Computed values

We ran r2SCAN on La₅Co₂Pt [I4/mcm] and found that its mean Bader basin volume (La) is 25.2 Å³, its mean Bader basin volume (Co) is 21.4 Å³ and its mean Bader basin volume (Pt) is 34.6 Å³.